Computed values

gaseous YCl2(OiPr), name: dichloro(isopropoxo)yttrium | binary-encounter-Bethe (BEB) theory on G0W0 levels//ωB97X-D3(BJ) (remark: not checked against measurements) | electron-impact total ionization cross section (TICS) at 12 eV 0.492 Å² | electron-impact total ionization cross section (TICS) at 15 eV 3.29 Å² | electron-impact total ionization cross section (TICS) at 20 eV 8.35 Å² | electron-impact total ionization cross section (TICS) at 30 eV 15.1 Å² | electron-impact total ionization cross section (TICS) at 50 eV 20.6 Å² | electron-impact total ionization cross section (TICS) at 70 eV 21.7 Å²
gaseous La(NCO)3, name: tris(isocyanato)lanthanum | binary-encounter-Bethe (BEB) theory on Hartree-Fock orbitals with an ωB97M-V threshold (remark: not checked against measurements) | electron-impact total ionization cross section (TICS) at 12 eV 0.298 Å² | electron-impact total ionization cross section (TICS) at 15 eV 1.69 Å² | electron-impact total ionization cross section (TICS) at 20 eV 4.39 Å² | electron-impact total ionization cross section (TICS) at 30 eV 9.40 Å² | electron-impact total ionization cross section (TICS) at 50 eV 14.5 Å² | electron-impact total ionization cross section (TICS) at 70 eV 16.2 Å²
gaseous BH2(tBu), name: (tert-butyl)borane | binary-encounter-Bethe (BEB) theory on G0W0 levels//ωB97X-D3(BJ) (remark: not checked against measurements) | electron-impact total ionization cross section (TICS) at 12 eV 0.181 Å² | electron-impact total ionization cross section (TICS) at 15 eV 1.53 Å² | electron-impact total ionization cross section (TICS) at 20 eV 4.97 Å² | electron-impact total ionization cross section (TICS) at 30 eV 9.96 Å² | electron-impact total ionization cross section (TICS) at 50 eV 13.8 Å² | electron-impact total ionization cross section (TICS) at 70 eV 14.5 Å²
gaseous YCl3(OH2), name: aquatrichloroyttrium | binary-encounter-Bethe (BEB) theory on G0W0 levels//ωB97X-D3(BJ) (remark: not checked against measurements) | electron-impact total ionization cross section (TICS) at 12 eV 0.324 Å² | electron-impact total ionization cross section (TICS) at 15 eV 3.16 Å² | electron-impact total ionization cross section (TICS) at 20 eV 7.28 Å² | electron-impact total ionization cross section (TICS) at 30 eV 12.5 Å² | electron-impact total ionization cross section (TICS) at 50 eV 16.6 Å² | electron-impact total ionization cross section (TICS) at 70 eV 17.3 Å²
gaseous Ga(O2CH)3, name: tris(formato)gallium | binary-encounter-Bethe (BEB) theory on G0W0 levels//ωB97X-D3(BJ) (remark: not checked against measurements) | electron-impact total ionization cross section (TICS) at 12 eV 0.0150 Å² | electron-impact total ionization cross section (TICS) at 15 eV 1.13 Å² | electron-impact total ionization cross section (TICS) at 20 eV 4.00 Å² | electron-impact total ionization cross section (TICS) at 30 eV 9.28 Å² | electron-impact total ionization cross section (TICS) at 50 eV 14.8 Å² | electron-impact total ionization cross section (TICS) at 70 eV 16.8 Å²
gaseous MoFCl5, name: pentachlorofluoromolybdenum | binary-encounter-Bethe (BEB) theory on G0W0 levels//ωB97X-D3(BJ) (remark: not checked against measurements) | electron-impact total ionization cross section (TICS) at 12 eV 0.230 Å² | electron-impact total ionization cross section (TICS) at 15 eV 2.84 Å² | electron-impact total ionization cross section (TICS) at 20 eV 8.29 Å² | electron-impact total ionization cross section (TICS) at 30 eV 15.5 Å² | electron-impact total ionization cross section (TICS) at 50 eV 21.4 Å² | electron-impact total ionization cross section (TICS) at 70 eV 22.6 Å²
gaseous IrF2Cl, name: chlorodifluoroiridium | binary-encounter-Bethe (BEB) theory on G0W0 levels//ωB97X-D3(BJ) (remark: not checked against measurements) | electron-impact total ionization cross section (TICS) at 12 eV 0.281 Å² | electron-impact total ionization cross section (TICS) at 15 eV 1.24 Å² | electron-impact total ionization cross section (TICS) at 20 eV 3.56 Å² | electron-impact total ionization cross section (TICS) at 30 eV 7.04 Å² | electron-impact total ionization cross section (TICS) at 50 eV 10.2 Å² | electron-impact total ionization cross section (TICS) at 70 eV 11.1 Å²
gaseous NbO(OH)3, name: trihydroxooxoniobium | binary-encounter-Bethe (BEB) theory on G0W0 levels//ωB97X-D3(BJ) (remark: not checked against measurements) | electron-impact total ionization cross section (TICS) at 12 eV 0.0108 Å² | electron-impact total ionization cross section (TICS) at 15 eV 1.17 Å² | electron-impact total ionization cross section (TICS) at 20 eV 3.60 Å² | electron-impact total ionization cross section (TICS) at 30 eV 7.17 Å² | electron-impact total ionization cross section (TICS) at 50 eV 10.6 Å² | electron-impact total ionization cross section (TICS) at 70 eV 11.8 Å²